| crystal | symmetry | case | theory | remark | result | expt. |
|---|---|---|---|---|---|---|
| TaSbO4 | P-1 | - | DD-RSH-CAM with spin-orbit coupling | - | calculated E_gap 4.34 eV | TaSbO4 (phase not stated): band gap = 3.7 eV (powder) |
| BiLa3O6 | C2/m | temperature: 300 | DFT (r2SCAN) | - | largest principal value of the r2SCAN BTE lattice thermal conductivity tensor at room temperature 2.14 W/mK; average lattice thermal conductivity κ_L at room temperature without isotope scattering (Boltzmann transport equation, r2SCAN) 2.00 W/mK; 4-phonon to total scattering rate ratio for heat-carrying modes (phonon BTE, r2SCAN, 300 K) 10.4 %; Λ at κ_cum/κ_L = 0.5 (r2SCAN phonon BTE, 300 K) 17.0 nm; lattice thermal conductivity κ_a at room temperature from r2SCAN BTE calculations 2.11 W/mK; b-axis κ_l at room temperature obtained by solving the BTE with the r²SCAN functional 1.88 W/mK | - |
| α-trisilicon tetranitride(3-1-21) | - | - | DFT (r2SCAN) | may be polar | surface energy per unit area 3.04 J/m² | Si3N4 (phase not stated): mean surface energy = 1.8 J/m² (clean powder surface) |
| popovite (As2Cu5O10) | - | - | Boltzmann equation in r2SCAN+U | - | κ_C/(κ_P + κ_C) at room temperature (r2SCAN+U phonon BTE) 18.00 %; r2SCAN+U BTE mode-averaged phonon linewidth normalized by frequency at room temperature 3.90 % | - |
| BBeMo2 | Amm2 | element: Mo | r2SCAN, harmonic | - | one-dimensional root-mean-square displacement of molybdenum at 298 K from r2SCAN 0.047 angstrom | - |
| BaLaMgO6Ru | F-43m | gap: HSE06, wavelength: 390, period: 100, width: 30, height: 150 | Meep, on r2SCAN with the gap of HSE06 | - | ER of the wire-grid polarizer (WGP) at 390 nm 7.1 dB; optical transmission through the wire-grid polarizer (WGP) at 390 nm 82 % | - |
| RbNaZn3O4 | Cm | - | DFT (r2SCAN) | - | net spin moment 0.00 Bohr magnetons per atom | - |
| tetragonal tungsten monoboride | - | - | Meep, on r2SCAN | - | ER of the wire-grid polarizer (WGP) at 365 nm 27.9 dB; optical transmission through the wire-grid polarizer (WGP) at 365 nm 66 % | - |
| HgGa2GeAs4 | I-42m | - | hybrid DFT (HSE06) | - | calculated lowest direct bandgap 0.55 eV; calculated band gap in the presence of spin-orbit coupling 0.41 eV | - |
| CdIn4P4S | R3m | - | r2SCAN+rVV10 | - | electron effective mass in the lightest direction 0.10 m0; heaviest principal electron mass 0.10 m0; vertical energy gap from the conduction band edge to the next band up 0.71 eV; closest approach in energy of the next band to the lowest conduction band in the vicinity of the CBM 0.62 eV; abs(E_c↑ − E_c↓) 0.00 eV; effective hole mass m_h* along the direction of smallest mass 0.47 m0 | - |
| Cu2Er2Pb | Cmmm | - | DFT (r2SCAN) | - | spectral width of the hyperbolic region 0.00 eV; chroma 6; L* colour parameter 73.7; colour coordinate a* 5; b* (yellowness/blueness) -3; lowest plasma energy ħω_p over all polarisations 3.48 eV | - |
| Cd7MgSe8 | F-43m | - | r2SCAN+rVV10 | - | net spin moment 0.00 Bohr magnetons per atom | - |
| Nb4O15Ra5 | P-3m1 | temperature: 300, mass of: Ra, mass: 137.3 | Boltzmann equation in r2SCAN, with Ra's mass set to 137.3 | - | relative coherence contribution to the lattice thermal conductivity at room temperature (BTE, r2SCAN, one element's mass changed) 39.67 %; r2SCAN BTE 4ph share of heat-carrying phonon scattering at room temperature with mass substitution on one element 22.7 %; mean free path Λ_50 at which the normalized cumulative κ_lat reaches 0.5 (r²SCAN BTE, one element's mass modified, T = 300 K) 6.5 nm; κ_ph,a (300 K, r2SCAN BTE, modified mass for one atomic species) 1.62 W/mK; b-axis lattice thermal conductivity at room temperature (BTE, r2SCAN) with the atomic mass of one element changed 1.62 W/mK; lattice thermal conductivity along the c axis at room temperature (BTE, r2SCAN, one element's mass modified) 1.19 W/mK | - |
| LiDyW2O8 (lithium dysprosium tungstate) | P2/c | - | hybrid DFT (HSE06) | 4f moments left out | net spin moment 0.00 Bohr magnetons per atom | - |
| AlN2Ti3 MAX phase | - | spin-orbit: if heavy | phonons alone in r2SCAN, at 300 K | - | ρ_ph(300 K) 64.86 uOhm cm; electron MFP at room temperature (r²SCAN, incl. SOC correction if any) 3.6 nm | - |
| TaMo4 | I4/m | - | DFT (r2SCAN) | - | calculated E_gap 0.00 eV | - |
| CuGa4Pt | P4/mmm | - | DFT (PBEsol) | - | volume 16.6 Å³/atom | - |
| BiInTe | P-3m1 | temperature: 300 | Boltzmann equation in r2SCAN+rVV10 | - | mean phonon Γ/ω at room temperature (r2SCAN BTE) 1.12 %; off-diagonal fraction κ_OD/κ_L at room temperature (BTE, r2SCAN) 0.88 % | - |
| K4MnO4 | P-1 | - | DFT (r2SCAN) | - | volume 18.1 Å³/atom | - |
| BiHHf | P-6m2 | - | r2SCAN, intrinsic part, bands filled at 300 K | - | collinear spin Hall conductivity from r2SCAN with spins parallel to the spin current 17 ħ/e S/cm; intrinsic spin Hall conductivity calculated with r²SCAN -35 ħ/e S/cm | - |
| Cu2O2S2Sr2Zn | I4/mmm | - | r2SCAN+rVV10 | - | net spin moment 0.00 Bohr magnetons per atom | - |
| GeSe2 (germanium(IV) selenide) | Fdd2 | - | strained cells' stresses (r2SCAN) | - | longitudinal modulus used as AMSET input 27 GPa | - |
| In3MgSc4 | I4/mmm | - | DFT (r2SCAN) | - | net spin moment 0.00 Bohr magnetons per atom | - |
| half-Heusler PtSbTm | - | - | r2SCAN, calibrated | - | antimony-121 chemical isomer shift 1.69 mm/s | - |
| Na5AgI4 | I4/mmm | - | r2SCAN+rVV10 | - | calculated density 3.79 g/cm³; ΔE vs. competing phases 100 meV per atom; cohesive energy per atom 2.55 eV per atom | - |
| Pb2Rh(100) | I4/mcm | - | DFT (r2SCAN) | - | surface energy per unit area 0.55 J/m² | - |
| BaNb2O6Ti2 | I4/mmm | temperature: 300 | Boltzmann equation in the hybrid HSE06 | without scattering by electrons; metallic, and in good metals electrons carry most of the heat; the lattice part leaves out scattering by electrons, so may be too high | HSE06 lattice thermal conductivity κ_lat at room temperature, averaged over x, y and z 6.4 W/mK; κ_L along the lowest-κ direction at room temperature (HSE06, BTE) 4.84 W/mK; ratio of largest to smallest principal lattice thermal conductivity at room temperature from the phonon Boltzmann equation at the HSE06 level 1.48 | - |
| NiPdSi2(011) | Pmc21 | treated as non-magnetic | r2SCAN+rVV10 | - | surface energy per unit area 1.91 J/m² | - |
| BaIn2Ir(010) | Cmcm | - | r2SCAN+rVV10 | - | workfunction 2.12 eV | - |
| BaO3Zn2(110) | Cmc21 | - | r2SCAN+rVV10 | - | surface energy per unit area 0.91 J/m² | - |
| CaYO(BO3) | Pnma | - | DFT (r2SCAN) | - | K_0 102 GPa | - |
| In4S3Sb | I4/mmm | - | r2SCAN+rVV10 | - | volume 23.4 Å³/atom | - |